Computed values

Compound & Space group & Case & Method & Result \\
\hline
triclinic SnCd₂Pb₂Se₅ & P1̄, no. 2 & - & revTPSS & calculated smallest direct gap 0.998 eV \\
cubic Ga₇Ti & Fm3̄m, no. 225 & cell parameters taken from TiAl₇ & OFR2 & density of states within about 0.2 eV of the Fermi level 0.501 states/eV per atom \\